Computed values

We ran r²SCAN on an In atom (bonded to 5 O; 2.51 Å from the defect) at interstitial H (charge -1; as a hydroxyl; nearest metals Ga at 2.4 Å, In at 2.5 Å, Zn at 2.7 Å, In at 2.9 Å and In at 3.0 Å) in amorphous InGaZnO4 of low density (4.75 g/cm³) (remark: such values missed their lab check, which had only other elements; a learned potential made the glass; metals trap two of the electrons, and in HSE06 such forms are almost never as stable as charge +1) and found that its quadrupole coupling C_Q of ¹¹⁵In is -173 MHz and its field-gradient asymmetry η is 0.68.